crystal; case; functional; remark; shortest Si–Si bond length [angstrom]; d_max(Si–Si) [angstrom]; length of the Si-I bond to the adsorbed species [angstrom]
clean Si(100)-p(2×2) with buckled dimers; "surface Si atom (bonded to 3 Si, and to I of the adsorbate; 0.5 Å below the adsorbate-free surface's top heavy atom; one of 3 alike) beside reacted TiI4 (split into I3Ti (on Si) and I (on Si)), coverage 0.85 per nm²"; r2SCAN+rVV10; other products may be lower; 2.34; 2.41; 2.57